| Formula | Space group | measured | Method | Calculated minimum direct energy gap [eV] | Calculated electronic band gap Eg with SOC included [eV] |
|---|---|---|---|---|---|
| silver aluminum oxide | I-42d, No. 122 | AgAlO2 (β, cristobalite type): band gap = 2.83 eV | HSE06 hybrid DFT | 2.64 | 2.28 |